First-principles data

According to GGA-PBEsol, Ag randomly substituted for Ru in Ru (#194) (6.2 per 100 lattice sites) has a density of 12.6 g/cc and a volume change relative to the perfect crystal with the same number of lattice sites (uncertainty at least 0.5 percentage points) of 1.3 %.